First-principles data

Crystal, Space group, Case, Method, Displacement Δz from the ideal bulk site along the outward normal of the vicinal surface [Å], Mean bond strain with respect to the bulk crystal [%], Centre of gravity of the occupied d states referenced to the Fermi energy [eV]
wolfram, No. 229, "surface step with line direction [-111] on the (211) plane, unreconstructed, one layer high, from the vicinal (523) surface with terraces 11.2 Å wide, mean over the W atoms with 12 neighbours within 3.28 Å", PBEsol, 0.03, -0.7, -2.69